Computed values

When AlH(CH3)2F(ads) → AlH(CH3)2(ads) + F(ads) on RhAl(110) with mixed Al/Rh termination is calculated with harmonic transition-state theory on RPBE//rev-vdW-DF2 (remark: a bond is so stretched that an adsorbate may be little more than its pieces), the log10 of the backward rate constant in s⁻¹ (300 °C, per site at unit coverages) is 8.8.
We ran harmonic transition-state theory on r²SCAN+rVV10//rev-vdW-DF2 on Mo(NH3)Cl5_ads → MoCl5_ads + NH3_ads on Mo2N(001) (β phase, Mo/N surface termination) (remark: the same calculation in rev-vdW-DF2 missed its lab check on barriers; may include the slab's own magnetism; the program warned about an electronic state; only an estimate, as no saddle converged) and found that its log10 of the backward rate constant in s⁻¹ (300 °C, per site at unit coverages) is -9.3.
We ran harmonic transition-state theory on RPBE//rev-vdW-DF2 on the reaction SiH2SiH2* → 2 SiH2* on Si-terminated IrSi(011) (axes b < a < c) and found that its log10 of the backward rate constant in s⁻¹ (300 °C, per site at unit coverages) is 2.0.
When the reaction Al(acac)I* → AlI* + acac* on Al/Co-terminated CoAl(110) (acac: acetylacetonate) is calculated with harmonic transition-state theory on r²SCAN+rVV10//rev-vdW-DF2 (remark: the same calculation in rev-vdW-DF2 missed its lab check on barriers; the saddle has no imaginary mode on a rigid slab; DFT didn't follow the whole path; the slab's lower magnetic state isn't used), the log10 of the backward rate constant in s⁻¹ (300 °C, per site at unit coverages) is 9.0.
We ran harmonic transition-state theory on RPBE//rev-vdW-DF2 on the reaction AlH(hfac)* → Al(hfac)* + H* on Ir(111) (hfac: hexafluoroacetylacetonate) (remark: the barrier may be far too high, as the path may not begin at the reactant's lowest pose) and found that its log10 of the backward rate constant in s⁻¹ (300 °C, per site at unit coverages) is 7.1.
When Br atom transfer from adsorbed SiBr2I2 to the Si-terminated (112) surface of tetragonal MoSi2, leaving SiBrI2* is calculated with harmonic transition-state theory on RPBE//rev-vdW-DF2 (remark: the barrier may be far too high, as the path may not begin at the reactant's lowest pose; the saddle is mainly another motion than the bond's breaking), the log10 of the backward rate constant in s⁻¹ (300 °C, per site at unit coverages) is -3.0 and the log10 of the reaction probability per collision from the gas (300 °C) is -9.3.
We ran harmonic transition-state theory on optB88-vdW//rev-vdW-DF2 on the surface reaction AlH(CH3)2I(ads) + TiI3(ads) → Ti(CH3)I3(ads) + AlH(CH3)I(ads) on Al-terminated Al3Ti(110) (remark: the same calculation in rev-vdW-DF2 missed its lab check on barriers) and found that its log10 of the backward rate constant in s⁻¹ (300 °C, per site at unit coverages) is 6.5.
When Si2H6(ads) → SiH3SiH2(ads) + H(ads) on Mo(110) at an O precoverage of 10.7 nm⁻² (1.12 nm² cell) is calculated with harmonic transition-state theory on RPBE//rev-vdW-DF2 (remark: the layer rearranges into a lower form than its reference; the layer rearranges into a higher form than its reference, and a lower one may exist; an adsorbed state may be short-lived; the layer has a lower arrangement that the search missed; the barrier may be too low, as DFT didn't follow the whole path), the log10 of the backward rate constant in s⁻¹ (300 °C, per site at unit coverages) is 0.9.
When surface-mediated loss of the CH3CH(CH2)CH3 ligand, Cu(CH3CH(CH2)CH3)* → Cu* + CH3CH(CH2)CH3*, on Al-terminated θ-CuAl2(001) is calculated with harmonic transition-state theory on optB88-vdW//rev-vdW-DF2 (remark: the same calculation in rev-vdW-DF2 missed its lab check on barriers; the surface itself rearranges), the log10 of the backward rate constant in s⁻¹ (300 °C, per site at unit coverages) is 8.1.
We ran harmonic transition-state theory on RPBE//rev-vdW-DF2 on dissociation of adsorbed Nb(CH3)2 into Nb(CH2)(CH3)* and H* on Si-terminated NbSi2(10-12) and found that its log10 of the backward rate constant in s⁻¹ (300 °C, per site at unit coverages) is 1.4.
We ran harmonic transition-state theory on RPBE//rev-vdW-DF2 on Zn(C2H5)F* → Zn(C2H5)* + F* on W(110) (remark: no saddle, as the path falls straight to the products) and found that its log10 of the backward rate constant in s⁻¹ (300 °C, per site at unit coverages) is 11.0 and its log10 of the reaction probability per collision from the gas (300 °C) is 0.0.
We ran harmonic transition-state theory on RPBE//rev-vdW-DF2 on the reaction SiCl3N(CH3)2* → SiCl2N(CH3)2* + Cl* on Si-terminated ZrSi2(021) (axes c < a < b) and found that its log10 of the backward rate constant in s⁻¹ (300 °C, per site at unit coverages) is -3.9 and its log10 of the reaction probability per collision from the gas (300 °C) is -16.0.
When decomposition of adsorbed RhH(PF3)4 to adsorbed RhH(PF3)3 and adsorbed PF3 on the Rh(111) surface is calculated with harmonic transition-state theory on r²SCAN+rVV10//rev-vdW-DF2 (remark: the same calculation in rev-vdW-DF2 missed its lab check on barriers; no saddle was found on the path; the slab's lower magnetic state isn't used), the log10 of the backward rate constant in s⁻¹ (300 °C, per site at unit coverages) is -8.5 and the log10 of the reaction probability per collision from the gas (300 °C) is 0.0.
We ran harmonic transition-state theory on optB88-vdW//rev-vdW-DF2 on the reaction AlH2(Me-amd)* → AlH(Me-amd)* + H* on Al/Sc-terminated Al3Sc(111) (Me-amd: N,N'-dimethylacetamidinate) (remark: the same calculation in rev-vdW-DF2 missed its lab check on barriers; no saddle, as the path falls straight to the products) and found that its log10 of the backward rate constant in s⁻¹ (300 °C, per site at unit coverages) is 4.5 and its log10 of the reaction probability per collision from the gas (300 °C) is 0.0.
We ran harmonic transition-state theory on r²SCAN+rVV10//rev-vdW-DF2 on dissociation of adsorbed TaI5 into TaI4* and I* on Si-terminated TaSi2(10-12) (remark: the same calculation in rev-vdW-DF2 missed its lab check on barriers; the surface itself rearranges; the saddle has no imaginary mode on a rigid slab; the saddle is mainly another motion than the bond's breaking; further bonds break past the saddle) and found that its log10 of the backward rate constant in s⁻¹ (300 °C, per site at unit coverages) is -1.7.
When the reaction NO* → N* + O* on Sc/Si-terminated ScSi(010) (axes c < a < b) is calculated with harmonic transition-state theory on rev-vdW-DF2 (remark: this method missed its lab check on barriers; the program warned about an electronic state), the log10 of the backward rate constant in s⁻¹ (300 °C, per site at unit coverages) is -7.1.
We ran harmonic transition-state theory on RPBE//rev-vdW-DF2 on the reaction Al(C2H5)Br* → AlBr* + C2H5* on Al-terminated Al3Ta(110) (remark: the surface itself rearranges; the saddle has no imaginary mode on a rigid slab) and found that its log10 of the backward rate constant in s⁻¹ (300 °C, per site at unit coverages) is 10.5.
When the reaction CNH* → NH* + C* on Ni/Si-terminated NiSi(111) is calculated with harmonic transition-state theory on r²SCAN+rVV10//rev-vdW-DF2 (remark: the same calculation in rev-vdW-DF2 missed its lab check on barriers; the surface itself rearranges), the log10 of the backward rate constant in s⁻¹ (300 °C, per site at unit coverages) is -4.6.
We ran harmonic transition-state theory on optB88-vdW//rev-vdW-DF2 on decomposition of adsorbed Co(CO)3(NO) to adsorbed Co(CO)2(NO) and adsorbed CO on the Co(0001) surface (remark: the same calculation in rev-vdW-DF2 missed its lab check on barriers; it probably has a faster way to split; no saddle, as the path falls straight to the products) and found that its log10 of the backward rate constant in s⁻¹ (300 °C, per site at unit coverages) is 7.3 and its log10 of the reaction probability per collision from the gas (300 °C) is 0.0.
We ran harmonic transition-state theory on RPBE//rev-vdW-DF2 on the breakup of surface-bound CH3C into adsorbed CH3 and a C adatom on the Si-terminated (011) face of PtSi (unit cell edges b < a < c) and found that its log10 of the backward rate constant in s⁻¹ (300 °C, per site at unit coverages) is -7.6.
We ran harmonic transition-state theory on r²SCAN+rVV10//rev-vdW-DF2 on SiH3SiH2SiH2* dissociation to SiH2SiH2* + SiH3* over the Ru/Si-terminated CsCl-type RuSi(110) slab (remark: the same calculation in rev-vdW-DF2 missed its lab check on barriers; a bond is so stretched that an adsorbate may be little more than its pieces; the saddle has no imaginary mode on a rigid slab; an earlier saddle may be higher; further bonds break past the saddle) and found that its log10 of the backward rate constant in s⁻¹ (300 °C, per site at unit coverages) is 4.1.
When Ru(cyclo-CCHCHCHCH)(C2H5)(CO)2* → Ru(C2H5)(CO)2* + cyclo-CCHCHCHCH* on Ru(0001) is calculated with harmonic transition-state theory on r²SCAN+rVV10//rev-vdW-DF2 (remark: the same calculation in rev-vdW-DF2 missed its lab check on barriers), the log10 of the backward rate constant in s⁻¹ (300 °C, per site at unit coverages) is 7.6.
When dissociation of adsorbed SiBr3CH3 into SiBr2CH3* and Br* on Si-terminated Mo3Si(110) is calculated with harmonic transition-state theory on r²SCAN+rVV10//rev-vdW-DF2 (remark: the same calculation in rev-vdW-DF2 missed its lab check on barriers; DFT didn't follow the whole path), the log10 of the backward rate constant in s⁻¹ (300 °C, per site at unit coverages) is -0.6 and the log10 of the reaction probability per collision from the gas (300 °C) is -1.2.
We ran harmonic transition-state theory on RPBE//rev-vdW-DF2 on AlH3I* → AlH3* + I* on Cu(111) and found that its log10 of the backward rate constant in s⁻¹ (300 °C, per site at unit coverages) is 10.6.